Sn3GeSe4 in Pm, -2.25% uniaxial strain along [010], other dimensions held by rVV10 => E(ε) − E(0) 3.156 meV atom⁻¹, σ_uniaxial (tensile > 0) -1.641 GPa
Co-Ta-Al compound Co2TaAl3 in Cmmm, orthorhombic by HSE06 => calculated energy gap 0.00 eV
hafnium nickel silicide HfNi2Si2 in I4/mmm, tetragonal, under 20 GPa by HSEsol => DOS near EF (about ±0.2 eV) 0.329 states/eV per atom
WZ gallium(III) arsenide, biaxial ε∥ = -3%, (11-20) plane by Tersoff (force field) => lowest zone-centre optic mode frequency (negative when imaginary) 98.90 cm^-1
Ca-Co-Au compound Ca2Co3Au in R-3m, rhombohedral by r²SCAN+rVV10 => magnetic moment per atom 0.66 μB/atom
SrNbNO2 in I4cm, +0.5% uniaxial strain along [110] by HSE06 (remark: without LO-TO splitting) => highest-frequency Γ mode without LO–TO splitting 961 cm^-1
Ta2WNb3 in Amm2 by LAK => DOS near EF (about ±0.2 eV) 1.103 states/eV per atom
Ag2Al2SSe3 in C2, +3.6% uniaxial strain along [100], other dimensions held by r2SCAN (remark: without LO-TO splitting) => highest-frequency Γ mode without LO–TO splitting 389 cm^-1
Au4S4I3Br in P1 by r²SCAN+D3(BJ) => electron effective mass 0.87 m₀
V-Fe compound V5Fe3 in Cmmm, orthorhombic by r2SCAN (remark: doubtful: the cells may be in different spin or electronic states, so their differences needn't come from the stated change) => DOS near EF (about ±0.4 eV) 0.715 states/eV per atom, frequency of the highest optical mode at Γ in the computed cell 302.6 cm^-1
Sn3Ge3S2Te4 in Cm, monoclinic by PET-OMat-S (machine-learned potential) => B0 28 GPa
Na6OS2 in P-3m1, trigonal by r2SCAN => atomic volume 18.3 Å³ per atom
Al3BP4 in R3m, rhombohedral by PBE0 => atomic volume 18.2 Å³ per atom
strontium indium oxide Sr3In4O9 in R32, rhombohedral by r2SCAN => electron effective mass 0.31 m₀
MgZn3S2Se2 in C2, monoclinic by PBEsol => atomic volume 21.6 Å³ per atom
CuAuCdGeS3Te in P1, triclinic, under 1 GPa by HSE06 => lowest zone-centre optic mode frequency (negative when imaginary) 16.41 cm^-1